First-principles data

| Crystal | Symmetry | Theory | Density of states within about 0.2 eV of the Fermi level [states/eV per atom] |
|---|---|---|---|
| Ca2N2H | C2/c | MVS | 0.297 |